Formula  Symmetry  Case  Theory  Remark  Result
Au2Al  -  (110) slab, approximately 8 Å thick, with Ga on the outermost Al sites  DFT (PBEsol)  doubtful  DOS within ~0.2 eV of EF 0.348 states/eV per atom
Y2CoAl4Ge2  -  (001) slab, roughly 10 angstroms thick, using the ordered phase's crystallographic axes  r2SCAN meta-GGA  doubtful  DOS within ~0.2 eV of EF 0.583 states/eV per atom
ordered Ta0.5Nb0.5W3  Imm2  -  HSE06 hybrid DFT  -  DOS within ~0.2 eV of EF 0.299 states/eV per atom
LaSb  -  (110) slab, ~15 Å thick  vdW-DF3-opt2  doubtful  DOS within ~0.2 eV of EF 0.471 states/eV per atom
Pt6Ni2Al  C2/m  -  N12  -  DOS within ~0.2 eV of EF 1.212 states/eV per atom; spin polarization near EF -17.68 %; maximum site-projected spin moment 0.284 μB
BaPdZnAl  R3m  (11-20) surface, 10.9 Å film  HSE06 hybrid DFT  -  DOS within ~0.2 eV of EF 0.548 states/eV per atom
Mg3Y3PtPd2  P-62m  -  DFT-LDA  -  DOS within ~0.2 eV of EF 0.763 states/eV per atom
FeRhAl2  P4/mmm  (1 1 0) face, 6.2 Å thick film  DFT (PBEsol)  -  DOS within ~0.2 eV of EF 0.779 states/eV per atom; spin polarization near EF -58.21 %; maximum site-projected spin moment 1.865 μB
Nb3In  P4/mmm  -  OFR2  -  DOS within ~0.2 eV of EF 0.640 states/eV per atom
MnAl2Ge  -  (001) slab, slab thickness of about 8 Å, indexed in the ordered cell, Al atoms nearest the surface replaced with Tl  DFT-LDA  -  DOS within ~0.2 eV of EF 0.810 states/eV per atom; spin polarization near EF -64.02 %; maximum site-projected spin moment 2.100 μB
HfPd2Cu  Pmmn  (100) surface, 9.1 Å film  OFR2  -  DOS within ~0.2 eV of EF 0.513 states/eV per atom
Ca3Ni2Ga3  C2/m  -  HSEsol  -  DOS within ~0.2 eV of EF 0.402 states/eV per atom